We ran transition-state theory on r2SCAN+rVV10 (no better than guessing on published processes) on the initial uptake of Mo(C6H6)2 after the inhibitor acetylacetone (enol) (100 Pa; a full layer wherever it stays) on bare Mo(110) surface versus an amorphous Si3N4 surface with 4.3 NH2 per nm² and 4.3 NH per nm² (precursor supplied at 10 Pa) (remark: this method missed its lab check on sticking probabilities; first steps on ideal surfaces, not a film's selectivity; one patch of a glass that a learned potential made; the limits are for a further step that takes 1 s or no time; the slab has a lower form; this approach missed its lab check on selectivity; uptake on Mo(110) is rough; uptake on Si3N4 may be too low) and found that its lower limit of log10 of the uptake rate on Mo(110) over that on Si3N4 (150 °C) is -6.8, its lower limit of log10 of the uptake rate on Mo(110) over that on Si3N4 (250 °C) is -4.7, its lower limit of log10 of the uptake rate on Mo(110) over that on Si3N4 (350 °C) is -3.3, its upper limit of log10 of the uptake rate on Mo(110) over that on Si3N4 (150 °C) is -3.2, its upper limit of log10 of the uptake rate on Mo(110) over that on Si3N4 (250 °C) is -1.9 and its upper limit of log10 of the uptake rate on Mo(110) over that on Si3N4 (350 °C) is -1.1.